DFT results

Task: estimate the r²SCAN result for Mg5Pt4Ge [P4/mmm].
Answer: reflectance at a wavelength of 450 nm 70 %, reflectance at a wavelength of 550 nm 77 %, reflectance at a wavelength of 633 nm 78 % and reflectance at a wavelength of 650 nm 78 %

Q: What does r²SCAN give for Al$_{16}$Ni$_3$Y$_4$ [P4/mmm, #123]?
A: The reflectance at a wavelength of 450 nm is 57 %, the reflectance at a wavelength of 550 nm is 57 %, the reflectance at a wavelength of 633 nm is 55 % and the reflectance at a wavelength of 650 nm is 56 %.

Task: estimate the r²SCAN result for PbZn$_5$Ce$_2$ [Cmcm, #63].
Answer: reflectance at a wavelength of 450 nm 50 %, reflectance at a wavelength of 550 nm 50 %, reflectance at a wavelength of 633 nm 54 % and reflectance at a wavelength of 650 nm 55 %

Task: estimate the r²SCAN result for Al$_4$InPt$_3$Y$_2$ [P$\bar{4}$m2, #115].
Answer: reflectance at a wavelength of 450 nm 46 %, reflectance at a wavelength of 550 nm 47 %, reflectance at a wavelength of 633 nm 63 % and reflectance at a wavelength of 650 nm 65 %

Q: What does r²SCAN give for LaMgNiSi2 [I-4m2]?
A: The reflectance at a wavelength of 450 nm is 45 %, the reflectance at a wavelength of 550 nm is 45 %, the reflectance at a wavelength of 633 nm is 47 % and the reflectance at a wavelength of 650 nm is 47 %.

Task: estimate the r²SCAN result for Rh$_3$MgSc$_2$ [P$\bar{3}$m1, #164].
Answer: reflectance at a wavelength of 450 nm 37 %, reflectance at a wavelength of 550 nm 51 %, reflectance at a wavelength of 633 nm 59 % and reflectance at a wavelength of 650 nm 61 %

Q: What does r²SCAN give for Eu3Ta2N6 [I4/mmm]?
A: The reflectance at a wavelength of 450 nm is 26 %, the reflectance at a wavelength of 550 nm is 29 %, the reflectance at a wavelength of 633 nm is 27 % and the reflectance at a wavelength of 650 nm is 26 %.

Task: estimate the r²SCAN result for C14 Laves phase Mg$_2$Eu.
Answer: reflectance at a wavelength of 450 nm 56 %, reflectance at a wavelength of 550 nm 60 %, reflectance at a wavelength of 633 nm 71 % and reflectance at a wavelength of 650 nm 71 %